DFT results

Q: What does HSE06 give for zirconium on the molybdenum site (site 1 of 2) in MoN (P63/mmc) (1 in every 36 substituted)?
A: The density of states within about 0.4 eV of the Fermi energy is 0.290 states/eV per atom.

Q: What does WC give for Nb2VMo5 (I4/mmm)?
A: The density of states within about 0.4 eV of the Fermi energy is 0.625 states/eV per atom.

Task: estimate the OFR2 result for CdI2-type ZrTe2.
Answer: density of states within about 0.4 eV of the Fermi energy 0.288 states/eV per atom

Q: What does r2SCAN give for V5P3N (P63/mcm)?
A: The density of states within about 0.4 eV of the Fermi energy is 0.786 states/eV per atom.

Q: What does optB88-vdW give for CuNiAl4Ru4 (P4/m)?
A: The density of states within about 0.4 eV of the Fermi energy is 0.723 states/eV per atom.

Task: estimate the v2-sregTM result for Ti substituting for Co in CsCl-type CoSi (Pm-3m) (12.5% Ti).
Answer: density of states within about 0.4 eV of the Fermi energy 0.588 states/eV per atom, near-E_F spin polarization -20.35 %, net spin magnetization integrated over the cell 3.857 μB and maximum site-projected spin moment 0.760 μB

Q: What does PBEsol+D3(BJ) give for Ge substituting for Ga (10-fold site) in BaZn2Ga6 (P4/mmm) (1 in 24)?
A: The density of states within about 0.4 eV of the Fermi energy is 0.340 states/eV per atom.

Q: What does LDA give for a neutral Ni vacancy in MgNiIn5 (P4/mmm) (28-atom cell)?
A: The density of states within about 0.4 eV of the Fermi energy is 0.432 states/eV per atom.

Q: What does PBEsol give for Ba2MgZn3Si4 (P-4m2)?
A: The density of states within about 0.4 eV of the Fermi energy is 0.259 states/eV per atom.

Q: What does r2SCAN give for CrTi2ZrN4 (P4/mmm)?
A: The density of states within about 0.4 eV of the Fermi energy is 0.412 states/eV per atom, the near-E_F spin polarization is 3.25 % and the maximum site-projected spin moment is 2.707 μB.

Task: estimate the r²SCAN+SOC result for Ag3Pd3InSb (Imm2).
Answer: density of states within about 0.4 eV of the Fermi energy 0.368 states/eV per atom

Q: What does LDA give for Cs2NaYbCl6 (Fm-3m)?
A: The density of states within about 0.4 eV of the Fermi energy is 1.772 states/eV per atom.